Computed values

CuPt-ordered InGaSb2 (space group R3m), -2.4% biaxial strain in the (0001) plane by GGA-PBE → (0001) out-of-plane strain 1.245 %
ordered In0.5Ga0.5Se0.5Te0.5 (space group P-6m2, hexagonal), -0.5% isotropic strain within the (0001) plane by PBE+D3(BJ) → (0001) out-of-plane strain 0.397 %